Computed values

Compound	Case	Functional	Remark	Principal ²⁹Si hyperfine value (smallest in size) [MHz]	Principal ²⁹Si hyperfine value (middle in size) [MHz]	Principal ²⁹Si hyperfine value (largest in size) [MHz]
4H-SiC	F_{C}–Sc_{Si}, 4H polytype, charge -1, spin 1/2, on the hexagonal site of Si and the quasi-cubic site of C, about Cs symmetry, nucleus: Si with 4 C at 1.88 to 1.90 Å, 5.18 Å from the atom with the most spin, mean of 2 alike	HSE06	the isotropic part lacks core polarization	-26.1	-27.1	-32.7